First-principles data

LiZn4AlSi6S6 (Cmc2_1); DFT-PBEsol; modulus of elasticity in shear 35 GPa; Young's modulus (Y) 90 GPa
Li5Zn2GaN4 (I-4); DFT-r2SCAN; modulus of elasticity in shear 93 GPa; Young's modulus (Y) 220 GPa